| compound | symmetry | theory | remark | formation energy [eV atom⁻¹] |
|---|---|---|---|---|
| Mg₂Al₃InTe₈ | #6 | HSE06 hybrid DFT | - | -0.66 |
| Mn₃Ni | #194 | vdW-DF2 | doubtful: it includes the strain energy of another functional's geometry | 0.02 |